Calculated properties

Task: estimate the DFT-r2SCAN result for CaNiAs2 (I4/mmm).
Answer: ⟨q_Bader⟩(Ca) 1.41 e, ⟨q_Bader⟩(Ni) -0.01 e and ⟨q_Bader⟩(As) -0.70 e

Q: What does r2SCAN+rVV10 give for ordered In0.75Ga0.25Sb (P-43m)?
A: The ⟨q_Bader⟩(In) is 0.52 e, the ⟨q_Bader⟩(Ga) is 0.41 e and the ⟨q_Bader⟩(Sb) is -0.49 e.

Q: What does r2SCAN+rVV10 give for C13H10N2O8 (P-1)?
A: The ⟨q_Bader⟩(C) is 0.67 e, the ⟨q_Bader⟩(H) is 0.39 e, the ⟨q_Bader⟩(O) is -1.24 e and the ⟨q_Bader⟩(N) is -1.35 e.

Q: What does r2SCAN+rVV10 give for the cesium europium chloride Cs3Eu2Cl9 (P-3m1)?
A: The ⟨q_Bader⟩(Cs) is 0.88 e, the ⟨q_Bader⟩(Eu) is 1.96 e and the ⟨q_Bader⟩(Cl) is -0.73 e.

Q: What does DFT-r2SCAN give for the yttrium cobalt silicide Y2Co2Si (C2/c)?
A: The ⟨q_Bader⟩(Y) is 1.52 e, the ⟨q_Bader⟩(Co) is -1.05 e and the ⟨q_Bader⟩(Si) is -0.95 e.

Task: estimate the DFT-r2SCAN result for Pd5Sb2Te2 (C2/m).
Answer: ⟨q_Bader⟩(Pd) -0.25 e, ⟨q_Bader⟩(Sb) 0.49 e and ⟨q_Bader⟩(Te) 0.13 e

Task: estimate the DFT-r2SCAN result for CsGeB3O7 (Pna2_1).
Answer: ⟨q_Bader⟩(Cs) 0.92 e, ⟨q_Bader⟩(Ge) 2.52 e, ⟨q_Bader⟩(B) 2.43 e and ⟨q_Bader⟩(O) -1.53 e

Q: What does DFT-r2SCAN give for Ga3AlN4 (Cm)?
A: The ⟨q_Bader⟩(Ga) is 1.65 e, the ⟨q_Bader⟩(Al) is 2.48 e and the ⟨q_Bader⟩(N) is -1.86 e.